DFT results

[RPBE on rescaled r2SCAN geometries] an extra O atom in amorphous Ta4N5, in one cell, at the highest saddle of the easiest endless path, with nearby atoms Ta 1.96, Ta 1.96, Ta 2.07 Å away, without zero-point energy (remark: not checked against measurements; a most stable site has a host atom moved to another place, and a lower one may have been missed; for H in metallic glasses such barriers are mostly above the measured ones; a learned potential made the glass): diffusion barrier = 3.23 eV
[PBEsol on rescaled r2SCAN geometries] excess chlorine atom in a-Ta4N, mean over cells, without zero-point energy (remark: not checked against measurements; a most stable site has a host atom moved to another place, and a lower one may have been missed; for H in metallic glasses such barriers are mostly above the measured ones; a learned potential made the glass): diffusion barrier = 2.70 eV
[RPBE on rescaled r2SCAN geometries] excess carbon atom in a-Ti47N33O20, in one cell, at the highest saddle of the easiest endless path, with nearby atoms N 1.83, Ti 1.95, Ti 1.96, Ti 2.11, Ti 2.13 Å away, without zero-point energy (remark: not checked against measurements; a site's energy may be too low, if the glass itself settled; a most stable site has a host atom moved to another place, and a lower one may have been missed; an unconverged hop may be higher; the chain of hops may not join up in DFT; for H in metallic glasses such barriers are mostly above the measured ones; a learned potential made the glass): diffusion barrier = 4.01 eV
[DFT (r2SCAN)] excess carbon atom in a-TiSi, in one cell, at the highest saddle of the easiest endless path, with nearby atoms Si 1.89, Ti 1.99, Ti 2.00, Ti 2.08 Å away, without zero-point energy (remark: not checked against measurements; a site's energy may be too low, if the glass itself settled; a most stable site has a host atom moved to another place, and a lower one may have been missed; for H in metallic glasses such barriers are mostly above the measured ones; a learned potential made the glass): diffusion barrier = 2.31 eV